Computed values

Q: What does r2SCAN0 give for CdAl₄AsP₃S in Pm, No. 6 (remark: doubtful: it includes the strain energy of another functional's geometry)?
A: The energy relative to the composition-weighted average of CdAl₄P₄S and CdAl₄As₄S in their R3m forms is 1.956 meV/atom.

Q: What does PBEsol+D3(BJ) give for CdAl₄As₂P₂S in Pm, No. 6 (remark: doubtful: it includes the strain energy of another functional's geometry)?
A: The energy relative to the composition-weighted average of CdAl₄P₄S and CdAl₄As₄S in their R3m forms is 4.085 meV/atom.